Simulation summary

With r²SCAN, we obtain for MgTi2C (No. 160) a near-Fermi-level density of states (DOS, window half-width ≈ 0.4 eV) of 0.686 states/eV per atom.
Calculations on a neutral Pd-on-Ge antisite (next to 6 Nb and 3 Pd) in NbPdGe (No. 189) (27-site supercell) with GGA-PBEsol yield a near-Fermi-level density of states (DOS, window half-width ≈ 0.4 eV) of 0.700 states/eV per atom.
With r²SCAN, we obtain for I replacing Te in LuAgTe2 (No. 164) (substituted fraction x = 1/18) an a-axis length of 4.305 Å, a c lattice constant of 7.004 Å, a ⟨d⟩ from the doped site to its 6 NNs of 3.232 Å and a change in cell volume per atom of 0.155 %.
Calculations on TiNi3Zn2 (P-3m1) with GGA-PBEsol yield an average volume per atom of 11.9 Å3/atom.
Calculations on Ti replacing Co in B2 cobalt aluminide (substituted fraction x = 1/16) with r²SCAN (remark: doubtful) yield an a-axis length of 2.859 Å, a ⟨d⟩ from the doped site to its 8 NNs of 2.603 Å and a change in cell volume per atom of 3.811 %.
Calculations on SnSiGe4C2 (No. 6) with PET-OMat-S (machine-learned potential) yield a highest Γ-point phonon frequency of the simulation cell of 863.5 cm^-1.
With HSE, we obtain for Al4PAsSb2 (No. 25) a theoretical widest gap in the density of states around EF of 1.262 eV and a theoretical E_gap (HOMO-LUMO) of 1.262 eV.
With PET-OMat-S (machine-learned potential), we obtain for Pb2CdSe3 (P-3m1) a polycrystalline shear modulus in the Voigt-Reuss-Hill approximation of 18.21 GPa, a Young's modulus E in the Hill approximation of 48.68 GPa, a stiffness matrix element C11 of 70.16 GPa, a stiffness matrix element C12 of 38.80 GPa, a stiffness matrix element C13 of 39.12 GPa and a stiffness matrix element C33 of 72.99 GPa.
Calculations on Al replacing B (site 3 of 3) in Hf2B3 (No. 63) (substituted fraction x = 1/30) with HSE yield a near-Fermi-level density of states (DOS, window half-width ≈ 0.4 eV) of 0.193 states/eV per atom.
Calculations on As replacing Te (site 3 of 3) in a sheet of HfZr2Se3Te3 (substituted fraction x = 1/9) with r²SCAN (remark: doubtful) yield an electron work function of 5.49 eV.
With HSE, we obtain for titanium aluminide (TiAl) (No. 51) a theoretical band-gap energy of 0.00 eV. In experiments on TiAl (phase not stated), the band gap is 0 eV (metallic, no gap).
Calculations on a neutral Hf-site vacancy (next to 8 Fe) in Hf3Fe2Ni (No. 123) (relative to the pure elements, supercell of 24 atoms) with GGA-PBEsol yield an E_f of 3.90 eV.
Calculations on a neutral Co-on-Sc antisite in ScCo4Zn (No. 216) (24-site supercell) with HSE12s yield a near-Fermi-level density of states (DOS, window half-width ≈ 0.4 eV) of 0.253 states/eV per atom, a spin polarization near the Fermi level of 22.90 %, a net spin magnetisation per cell of 29.81 μ_B and a maximum local spin moment of 2.351 μ_B.
Calculations on Cd2Ga8P8SeS (Pm) with r²SCAN yield an orientationally averaged effective hole mass (harmonic average) of 0.247 m_e and a mixing enthalpy with respect to R3m CdGa4P4S and R3m CdGa4P4Se of 0.225 meV per atom.
Calculations on an InGa2AlSe6(110) slab (No. 15) (8.4 Å thick film) with r²SCAN yield a VBM depth below vacuum of 6.01 eV.
Calculations on Pb replacing Sb in Pd5Cu2Sb (No. 69) (substituted fraction x = 1/4) with HSE yield a near-Fermi-level density of states (DOS, window half-width ≈ 0.4 eV) of 0.293 states/eV per atom.
Calculations on a neutral Cl-site vacancy (next to 1 Cs, 3 K and 2 Rb) in CsRbK2Cl4 (No. 10) (relative to the pure elements, supercell of 32 atoms) with r²SCAN yield an E_f of 4.80 eV.
With DFT-LDA, we obtain for a neutral Ni-on-Mg antisite (6-fold site) in Mg3Ni4P4 (No. 12) (relative to the pure elements, supercell of 33 atoms) (remark: doubtful: it includes the strain energy of another functional's geometry) an E_f of 0.96 eV.
With MACE-MPA-0 (machine-learned potential), we obtain for Mn4Co8ZnIn3 (Pm-3m) a polycrystalline shear modulus in the Voigt-Reuss-Hill approximation of 65.49 GPa, a Young's modulus E in the Hill approximation of 170.5 GPa, a highest Γ-point phonon frequency of the simulation cell of 259.5 cm^-1, a mixing enthalpy with respect to Fm-3m MnCo2Zn and Fm-3m MnCo2In of 10.91 meV per atom, a νH of 0.301 and a longitudinal wave speed cL in a polycrystal of 5.161 km/s.
Calculations on the (110) surface of RbAuC2 (P4/mmm) (9.5 Å film) with PET-OMat-S (machine-learned potential) yield a surface energy σ of 0.10 J/m².
With vdW-DF-cx, we obtain for Nb2Si (I4/mcm) (remark: doubtful: it includes the strain energy of another functional's geometry) a formation energy of -0.59 eV atom⁻¹.
Calculations on Br replacing I in a sheet of AcPtI (12.5% Br substitution) with HSE12 yield a theoretical widest gap in the density of states around EF of 1.008 eV and a theoretical E_gap (HOMO-LUMO) of 1.008 eV.
Calculations on an IrRh2Co4(100) slab (No. 12) (8.5 Å thick film) with r²SCAN yield a near-Fermi-level density of states (DOS, window half-width ≈ 0.2 eV) of 0.957 states/eV per atom, a spin polarization near the Fermi level of -50.73 % and a maximum local spin moment of 2.094 μ_B.
Calculations on an AuAg2(100) slab (No. 71) (7.1 Å thick film) with r²SCAN yield an average nearest-neighbor distance of 2.831 Å, a film thickness t from the outermost nuclear positions of 5.659 Å and a shortest interatomic distance of 2.805 Å.